Task: estimate the r2SCAN result for tetragonal TiNbMoGa (#99).
Answer: field gradient Vzz (Ti) -1.02 ×10²¹ V/m², field gradient's asymmetry (Ti) 0.00, quadrupole coupling size (Ti) 6.07 MHz, highest NQR line (Ti) 1.30 MHz, field gradient Vzz (Nb) -1.41 ×10²¹ V/m² and field gradient's asymmetry (Nb) 0.00

Q: What does r2SCAN give for tetragonal Co4Pt (#87)?
A: The formation energy is -0.04 eV per atom.